GFN1-xTB (tight binding) run on Mo2SSe3 in P-3m1, biaxially strained by -1.5% in the (0001) plane (remark: doubtful: it relaxed to a cell whose proportions differ from the given one's by over 8%) finished: theoretical lowest direct band-gap energy E_dir = 1.304 eV